{"compound": "KSb5S8", "space_group": "Pc, #7", "method": "r2SCAN+rVV10", "nearest neighbours (Sb–S) [Å]": 2.41, "nearest neighbours (K–S) [Å]": 3.14}
{"compound": "Sc2Co4GaGe3", "space_group": "P-4m2", "method": "r2SCAN", "nearest neighbours (Co–Ge) [Å]": 2.27, "nearest neighbours (Co–Ga) [Å]": 2.37, "nearest neighbours (Sc–Co) [Å]": 2.91}
{"compound": "Ti2CuZn8", "space_group": "C2/m, #12", "method": "r2SCAN", "nearest neighbours (Cu–Zn) [Å]": 2.51, "nearest neighbours (Zn–Zn) [Å]": 2.55, "nearest neighbours (Ti–Zn) [Å]": 2.65}
{"compound": "ScPd5", "space_group": "Cmmm, #65", "method": "r2SCAN", "nearest neighbours (Pd–Pd) [Å]": 2.78, "nearest neighbours (Sc–Pd) [Å]": 2.78}
{"compound": "Hf3ZrO", "space_group": "Cm, #8", "method": "r2SCAN", "nearest neighbours (Hf–O) [Å]": 2.20, "nearest neighbours (Zr–O) [Å]": 2.28, "nearest neighbours (Hf–Zr) [Å]": 3.15}
{"compound": "SmRu2", "space_group": "Fd-3m, #227", "method": "r2SCAN", "nearest neighbours (Ru–Ru) [Å]": 2.68, "nearest neighbours (Sm–Ru) [Å]": 3.14}
{"compound": "Y5Ir4In", "space_group": "P4/mmm, #123", "method": "r2SCAN", "nearest neighbours (Y–Ir) [Å]": 2.92, "nearest neighbours (In–In) [Å]": 3.36}
{"compound": "CaPdGa2Al", "space_group": "Imm2, #44", "method": "r2SCAN", "nearest neighbours (Pd–Al) [Å]": 2.50, "nearest neighbours (Pd–Ga) [Å]": 2.50, "nearest neighbours (Ca–Ga) [Å]": 3.16}